Calculated properties

| Compound | Symmetry | Theory | net magnetization [μ_B/atom] |
|---|---|---|---|
| La-Mg-Ir compound La₃Mg₇Ir₄ | C2/m, monoclinic | r2SCAN | 0.0 |